## amorphous In-Zn oxide (In:Zn = 5:1), O atom (of a hydroxyl; neighbours In at 2.12 Å (which has 5 O), In at 2.21 Å (6 O); H at 0.993 Å; 0.99 Å from the defect) at interstitial H (charge +1; as a hydroxyl; nearest metals In at 2.6 Å, In at 2.7 Å, In at 2.8 Å, In at 2.9 Å and In at 3.1 Å)
r2SCAN results
remark: not checked against measurements; a learned potential made the glass; without the cell's charged background, about 0.2 eV higher per unit of positive charge; with the core hole its sign may differ
initial-state O 1s binding energy relative to the average for oxygen in the defect-free film: 0.58 eV
initial-state oxygen 1s core-electron binding energy minus that of the same atom without the defect: 0.89 eV

## amorphous In-Ga mixed oxide with a molar In-to-Ga ratio of 1:5, O atom (bonded to 3 Ga at 1.84 to 1.89 Å) (the higher in coupling of 2 such), defect-free, quenched sample 8
LAK on r²SCAN geometries results
remark: such values missed their lab check; a learned potential made the glass
C_Q(¹⁷O): 4.27 MHz

## (110) slab in vacuum with 10 cation layers cleaved from bulk rock-salt ZnO (space group Fm-3m), 2×2 cell, with 3 H2O taken up on each face per 51 Å² cell
one-shot HSE06 on r²SCAN+rVV10 orbitals and geometries results
remark: not checked against measurements
total energy minus the energies of bulk wurtzite (B4, P63mc) and isolated H2O at 0 K: 255.2 meV per cation
relative energy of the parent bulk structure with respect to wurtzite (P63mc): 256.7 meV per cation

## alpha-Al2O3 (R-3c), Ge on Al's site next to La on Al's site, charge -1, atom: Ge with 6 O at 2.04 to 2.32 Å, part of the defect
r²SCAN ΔSCF results
remark: such values missed their lab check
Ge 2p XPS chemical shift vs. Ge on the Al site (q = +1): -2.98 eV
initial-state component of the Ge 2p XPS chemical shift, referenced to germanium substituting for aluminum in the +1 charge state: -2.84 eV
final-state contribution to the Ge 2p core-level shift relative to Ge on the Al site in charge state +1: -0.14 eV